Calculations on a Si-for-C substitution in Ag₃NaK₂C₆N₆ (P-31m, no. 162) (substituted fraction x = 1/12) with MACE-MPA-0+D3(BJ) (machine-learned potential) yield a substitution energy of 1.69 eV.

With r2SCAN+rVV10, we obtain for a two-dimensional structure of CrSeI (P2₁/m, no. 11) (2 monolayers) a cleavage energy of 0.25 J/m2.

With r2SCAN, we obtain for AgSr₂Ge₂(001) surface (C2/m, no. 12) (9.8 Å thick film) a work function of 3.02 eV.

Calculations on CdLiKO₂ (C2/m, no. 12) with PBEsol yield a volume of 15.1 Å³/atom.

With MACE-MPA-0 (machine-learned potential), we obtain for Ni₃RuLa₂Si₄ (P-4m2, no. 115) an elastic constant C44 of 65.08 GPa and a Poisson's ratio (Hill average) of 0.287.

Calculations on neutral Ga on the Zr site (site 1 of 2) in SnGaZr₄N₂ (P-6m2, no. 187) (relative to the pure elements, supercell of 32 atoms) with r2SCAN+SOC (remark: doubtful: it includes the strain energy of another functional's geometry) yield a formation energy of 3.72 eV.

With r2SCAN, we obtain for Al₂Ag₂SeS₃ (C2, no. 5) a volume of 22.0 Å³/atom.

With r2SCAN, we obtain for the (11-20) surface of Co3NiCu2 (P-6m2) (3.7 Å film) a surface energy of 2.27 J/m2.